Nb5CuSn3 (#193) | r2SCAN+rVV10 | K_0: 169 GPa
L12 NbRu3 (#221) | r²SCAN | K_0: 288 GPa
Cd16RuSi15N32 (#1) | r²SCAN | K_0: 187 GPa
ScTi2N2 (Immm) | r²SCAN | K_0: 181 GPa
Ba5ScO6 (C2/m) | r²SCAN | K_0: 84 GPa
Ca5Ge3H (#140) | r²SCAN | K_0: 46 GPa
Ta2WB2 (#127) | r²SCAN | K_0: 306 GPa
BaGa2Sb2 (#62) | r2SCAN+rVV10 | K_0: 43 GPa